Simulation summary

When MgHgPb2P4 (space group I-4) is calculated with DFT (r2SCAN) (remark: doubtful: two programs disagree under PBEsol), the mean phonon thermal conductivity κ_ph at a temperature of 300 K is 3.838 W/mK, the lattice contribution to the thermal conductivity normal to the c axis at 300 K is 3.876 W/mK and the κ_l,avg (300 K, no isotope scattering) is 3.862 W/mK.

We ran PET-OMat-S (machine-learned potential) on Co2ZnSn (space group Fm-3m) and found that its volume per atom is 14 Å3/atom.

When rock-salt indium monoarsenide (space group Fm-3m) ((001) in-plane biaxial strain of -1%) is calculated with PET-OMat-S (machine-learned potential), the ΔE vs. the undeformed cell is 2.188 meV atom⁻¹ and the average in-plane normal stress (+ tensile, − compressive) is -1.481 GPa.

When scheelite-type yttrium vanadate is calculated with DFT (r2SCAN), the second-order elastic constant C33 is 223.6 GPa, the second-order elastic constant C44 is 61.81 GPa, the VRH Poisson's ratio is 0.317, the aggregate compressional wave velocity V_P is 7.114 km s⁻¹, the transverse wave speed c_T in a polycrystalline solid is 3.681 km s⁻¹ and the Debye temperature derived from elastic moduli is 538.5 K. Experimentally, YVO4 (I41/amd) has a Poisson's ratio of 0.33 (single crystal, Nd-doped).

We ran hybrid DFT (HSE06) on B2PAs (space group I-42d) ((100) in-plane biaxial strain of -0.8%) and found that its calculated minimum direct band gap is 1.974 eV.

We ran hybrid DFT (HSE06) on LaCu2GeSi (space group I4mm) and found that its D(E) averaged from about 0.2 eV below to about 0.2 eV above E_F is 0.241 states/eV per atom.

We ran MS0 on Pb3FeNb2O9 (space group P-3m1) and found that its total magnetic moment per atom is 0.3 μB/atom.

We ran HSE06+D3 on Hf2SnS6 (space group P-3m1) (pressure: 1.5 GPa) and found that its wavenumber of the lowest-lying optical phonon at the Brillouin zone centre (negative if imaginary) is 21.07 cm-1.

We ran OFR2 on CaAgZnSi2 (space group I-4m2) ((001) in-plane biaxial strain of +3%) and found that its calculated electronic band gap is 0.0 eV.

When HfZrPtS6 (space group P3m1) ((0001) in-plane biaxial strain of +0.75%) is calculated with M08-SO, the calculated electronic band gap is 3.5 eV.

We ran r2SCAN-L on Hf2TiSe4S2 (space group C2/m) and found that its calculated minimum direct band gap is 0.321 eV.

When SrGa2H6 (space group R3m) (lattice parameters set to RaGa2H6 values) is calculated with PET-MAD-S 1.6+D3(BJ) (machine-learned potential) (remark: without LO-TO splitting), the maximum zone-center phonon frequency (no LO-TO splitting) is 1804 cm-1.

We ran PET-OMat-S (machine-learned potential) on HfPt6Ga (space group P4/mmm) and found that its heat of formation is -0.8 eV atom⁻¹.

When PbGe3C2 (space group P3m1) (pressure: 5 GPa) is calculated with SOGGA, the volume per atom is 17 Å3/atom.

When SrHfO3 (strontium hafnium oxide) (space group Cmcm) ((001) in-plane biaxial strain of +3%) is calculated with DFT-PBEsol, the volume per atom is 14 Å3/atom.

We ran DFT-PBEsol on SrPtSn2Si (space group I4mm) and found that its D(E) averaged from about 0.2 eV below to about 0.2 eV above E_F is 0.278 states/eV per atom.